First-principles data

HSE06+D3 gives the strontium bismuth sulfide Sr5Bi2S8 (C2/m) a magnetic moment per atom of 0.00 μB per atom. DFT-r2SCAN predicts that the magnesium zinc aluminum oxide MgZnAl4O8 (F-43m) has a magnetic moment per atom of 0.00 μB per atom. r2SCAN+U gives Mo7GaSi15PO48 (P1) (remark: the magnetic order is undecided) a magnetic moment per atom of 0.14 μB per atom. DFT-r2SCAN gives the hafnium niobium nitride HfNb11N20 (Pm) a magnetic moment per atom of 0.00 μB per atom.